At the HSE06 level, Cd6PdO8 (space group Fm-3m) shows a calculated smallest direct band-gap energy Eg,dir of 1.51 eV, a ρ of 7.49 g cm⁻³ and a decomposition energy ΔEd (compound minus competing phases) of -16 meV per atom.

At the PBEsol level, HgTaS2 (space group P63/mmc) shows a total magnetic moment per atom of 0.00 Bohr magnetons per atom.

According to r2SCAN, CsZnSb (space group P21/c) has an average volume per atom of 37.9 Å^3/atom.

At the PBEsol, of the electrons alone, at long wavelengths level, PbBi2S4 (space group R-3m) shows a refractive index (RI) of 3.821 and a birefringence of 0.733.

At the G0W0@r2SCAN (with r2SCAN's spin-orbit coupling added) level, K2RuPbH6 (space group Fm-3m) shows a calculated minimum direct band gap (G0W0+SOC) of 1.15 eV and a calculated energy difference between the lowest direct and fundamental quasiparticle gaps (G₀W₀ including spin–orbit coupling) of 0.07 eV.

According to r2SCAN+rVV10, Li2IrPt (space group R-3m) has a total magnetic moment per atom of 0.00 Bohr magnetons per atom.

According to r2SCAN+rVV10, LiCuThI6 (space group R3) has a smallest principal value of the conduction-band effective mass tensor of 1.91 m₀, a heaviest principal electron mass of 20.22 m₀, a conduction-band density of states effective mass of 9.35 m₀, an energy of the next band above the CBM at the same k-point, relative to the CBM of 0.19 eV, a smallest splitting between the lowest and next conduction bands near the conduction band minimum of 0.08 eV and a minimum eigenvalue of the hole effective-mass tensor of 1.51 m₀.

At the PBEsol level, LuH (lutetium monohydride) (space group P-3m1) shows a bulk resistivity at room temperature of 20.4 uOhm cm.